{"formula": "LiAgV2Te3", "sg": "P63mc", "xc": "HSE", "calculated band gap [eV]": 1.92}
{"formula": "Cs4BaSr3Sb3AsO12", "sg": "R3", "xc": "G0W0 with spin-orbit coupling", "calculated band gap [eV]": 5.64}